Simulation summary

rhombohedral Co3Cr (R-3m) was studied in PET-OMat-S (machine-learned potential), where its C44 equals 89.27 GPa, its isotropic Poisson ratio (VRH) equals 0.258, its polycrystalline P-wave velocity equals 5.721 km s⁻¹, its polycrystalline shear wave velocity equals 3.269 km s⁻¹ and its Debye temperature Θ_D from the average sound velocity equals 488.6 K.
Within PET-MAD-S 1.6 (machine-learned potential), rhombohedral Li2SbVO6 (R-3) is found to have a C44 of 120.7 GPa, an isotropic Poisson ratio (VRH) of 0.233, a polycrystalline P-wave velocity of 7.935 km s⁻¹, a polycrystalline shear wave velocity of 4.680 km s⁻¹ and a Debye temperature Θ_D from the average sound velocity of 724.1 K.
rhombohedral PdPtRb4 (R-3m) (on the lattice of K4PtPd) was studied in PET-OMat-S (machine-learned potential), where its C44 equals 6.27 GPa, its isotropic Poisson ratio (VRH) equals 0.393, its polycrystalline P-wave velocity equals 2.301 km s⁻¹, its polycrystalline shear wave velocity equals 0.965 km s⁻¹ and its Debye temperature Θ_D from the average sound velocity equals 95.88 K.
Within r2SCAN, cubic SnPtCdLi (F-43m) is found to have a C44 of 55.71 GPa and an isotropic Poisson ratio (VRH) of 0.363.
Within EAM (force field), Fe8CoNi3 (P-3m1) is found to have a C44 of 37.21 GPa, an isotropic Poisson ratio (VRH) of 0.366, a polycrystalline P-wave velocity of 4.770 km s⁻¹, a polycrystalline shear wave velocity of 2.191 km s⁻¹ and a Debye temperature Θ_D from the average sound velocity of 326.3 K.
rhombohedral BiNbLi2O6 (R-3) was studied in SevenNet-0 (machine-learned potential), where its C44 equals 67.55 GPa, its isotropic Poisson ratio (VRH) equals 0.242, its polycrystalline P-wave velocity equals 5.415 km s⁻¹, its polycrystalline shear wave velocity equals 3.157 km s⁻¹ and its Debye temperature Θ_D from the average sound velocity equals 458.6 K.
Within PET-OMat-S (machine-learned potential), CoAl7 (P-6m2) is found to have a C44 of 1.11 GPa and an isotropic Poisson ratio (VRH) of 0.438.
tetragonal Al11Nb2Ti3 (P4mm) was studied in PET-MAD-S 1.6 (machine-learned potential), where its C44 equals 86.06 GPa, its isotropic Poisson ratio (VRH) equals 0.239, its polycrystalline P-wave velocity equals 6.976 km s⁻¹, its polycrystalline shear wave velocity equals 4.083 km s⁻¹ and its Debye temperature Θ_D from the average sound velocity equals 536.6 K.
rhombohedral ZnMgSi2O6 (R3) was studied in rigid-ion Morse (force field), where its C44 equals 63.73 GPa, its isotropic Poisson ratio (VRH) equals 0.322, its polycrystalline P-wave velocity equals 8.249 km s⁻¹, its polycrystalline shear wave velocity equals 4.229 km s⁻¹ and its Debye temperature Θ_D from the average sound velocity equals 674.0 K.
Within PBE, tetragonal tantalum phosphide (I41md) is found to have a C44 of 116.5 GPa, an isotropic Poisson ratio (VRH) of 0.254, a polycrystalline P-wave velocity of 5.742 km s⁻¹, a polycrystalline shear wave velocity of 3.298 km s⁻¹ and a Debye temperature Θ_D from the average sound velocity of 434.2 K.
Cs2TaNbO6 (P4/mmm) was studied in SevenNet-l3i5 (machine-learned potential), where its C44 equals 97.85 GPa, its isotropic Poisson ratio (VRH) equals 0.242, its polycrystalline P-wave velocity equals 6.564 km s⁻¹, its polycrystalline shear wave velocity equals 3.827 km s⁻¹ and its Debye temperature Θ_D from the average sound velocity equals 519.8 K.
trigonal calcium nitride chloride (P-3m1) was studied in SevenNet-0+D3(BJ) (machine-learned potential), where its C44 equals 16.57 GPa.